Simulation summary

RhNiTa6 (Pm-3) by r²SCAN -> interband imaginary permittivity ε″ at 3 eV 17, interband imaginary permittivity ε″ at 5 eV 9.3
Pt2Y2Ge (C2/c) by r²SCAN -> interband imaginary permittivity ε″ at 0.5 eV 60, interband imaginary permittivity ε″ at 0.75 eV 50, interband imaginary permittivity ε″ at 1 eV 37, interband imaginary permittivity ε″ at 1.25 eV 27, interband imaginary permittivity ε″ at 1.5 eV 19, interband imaginary permittivity ε″ at 2 eV 16
IrMgCaGe2 (I-4m2) by r²SCAN -> interband imaginary permittivity ε″ at 3 eV 12, interband imaginary permittivity ε″ at 5 eV 8.0
RhMnTi4 (P4/mmm) by r²SCAN -> interband imaginary permittivity ε″ at 0.5 eV 90, interband imaginary permittivity ε″ at 0.75 eV 59, interband imaginary permittivity ε″ at 1 eV 36, interband imaginary permittivity ε″ at 1.25 eV 29, interband imaginary permittivity ε″ at 1.5 eV 28, interband imaginary permittivity ε″ at 2 eV 28
ZnCoY2C (P4/mmm) by r²SCAN -> interband imaginary permittivity ε″ at 0.5 eV 58, interband imaginary permittivity ε″ at 0.75 eV 30, interband imaginary permittivity ε″ at 1 eV 20, interband imaginary permittivity ε″ at 1.25 eV 17, interband imaginary permittivity ε″ at 1.5 eV 17, interband imaginary permittivity ε″ at 2 eV 16
Ga2ZnAu2Sr (P-3m1) by r²SCAN -> interband imaginary permittivity ε″ at 0.5 eV 24, interband imaginary permittivity ε″ at 0.75 eV 32, interband imaginary permittivity ε″ at 1 eV 24, interband imaginary permittivity ε″ at 1.25 eV 20, interband imaginary permittivity ε″ at 1.5 eV 17, interband imaginary permittivity ε″ at 2 eV 18
MnNbY2Si2 (P-4m2) by r²SCAN -> interband imaginary permittivity ε″ at 3 eV 13, interband imaginary permittivity ε″ at 5 eV 9.0
Mo3W2Si3 (Ibam) by r²SCAN -> interband imaginary permittivity ε″ at 0.5 eV 84, interband imaginary permittivity ε″ at 0.75 eV 79, interband imaginary permittivity ε″ at 1 eV 61, interband imaginary permittivity ε″ at 1.25 eV 46, interband imaginary permittivity ε″ at 1.5 eV 36, interband imaginary permittivity ε″ at 2 eV 22
PtRhSb4 (P2_1/c) by r²SCAN -> interband imaginary permittivity ε″ at 0.5 eV 37, interband imaginary permittivity ε″ at 0.75 eV 15, interband imaginary permittivity ε″ at 1 eV 12, interband imaginary permittivity ε″ at 1.25 eV 18, interband imaginary permittivity ε″ at 1.5 eV 17, interband imaginary permittivity ε″ at 2 eV 28
Al2BaLi2Ge2 (R-3m) by r²SCAN -> interband imaginary permittivity ε″ at 0.5 eV 0.80, interband imaginary permittivity ε″ at 0.75 eV 5.2, interband imaginary permittivity ε″ at 1 eV 13, interband imaginary permittivity ε″ at 1.25 eV 12, interband imaginary permittivity ε″ at 1.5 eV 12, interband imaginary permittivity ε″ at 2 eV 26
Cr2CaP2 (I4/mmm) by r²SCAN -> interband imaginary permittivity ε″ at 3 eV 9.7, interband imaginary permittivity ε″ at 5 eV 11
inverse Heusler GaCoFe2 by r²SCAN -> interband imaginary permittivity ε″ at 0.5 eV 26, interband imaginary permittivity ε″ at 0.75 eV 10, interband imaginary permittivity ε″ at 1 eV 3.8, interband imaginary permittivity ε″ at 1.25 eV 6.2, interband imaginary permittivity ε″ at 1.5 eV 27, interband imaginary permittivity ε″ at 2 eV 23